{"compound": "Nb2 Re1 Se8 W1", "space_group": "No. 25", "system": "Re-site Bi, 1-in-4 replacement", "method": "MACE-MPA-0 (machine-learned potential)", "remark": "doubtful: it includes the strain energy of another functional's geometry", "substitution energy E_sub [eV]": 1.1}